Calculated properties

revPBE predicts that Ga2BiCl (P-6m2) (remark: doubtful: it includes the strain energy of another functional's geometry) has a heat of formation of -0.21 eV atom⁻¹. PBE+U predicts that Gd₂Au₂Ga₆Si₃ (I4mm) has a heat of formation of -0.31 eV atom⁻¹. MACE-MPA-0 (machine-learned potential) predicts that Sc₂NbO₅ (Cmc2₁) has a heat of formation of -3.28 eV atom⁻¹. DFT (PBE) predicts that Os₂MgZn₄Ga (R-3m) has a heat of formation of 0.20 eV atom⁻¹. DFT (PBEsol) gives MgCdZnSe3 (P3m1) a heat of formation of -0.69 eV atom⁻¹. DFT (PBEsol) predicts that TaV₆N₇ (R-3) has a heat of formation of -1.17 eV atom⁻¹. PET-OMat-S (machine-learned potential) gives AuIn₄ (I4/mmm) (remark: doubtful: it relaxed to a cell whose proportions differ from the given one's by over 8%) a heat of formation of -0.06 eV atom⁻¹. r2SCAN meta-GGA gives In₃N₂Sb (Imm2) a heat of formation of 0.06 eV atom⁻¹. rev-vdW-DF2 gives MoSeTe (P-6m2) a heat of formation of -0.44 eV atom⁻¹. r2SCAN meta-GGA gives CuGaTi2O6 (P4/mmm) (remark: doubtful: it includes the strain energy of another functional's geometry) a heat of formation of -1.88 eV atom⁻¹. rev-vdW-DF2 gives SnGeSi8 (R3m) a heat of formation of 0.09 eV atom⁻¹. DFT-LDA gives AlPb₂NbO₆ (Pmm2) (remark: doubtful: it includes the strain energy of another functional's geometry) a heat of formation of -2.51 eV atom⁻¹.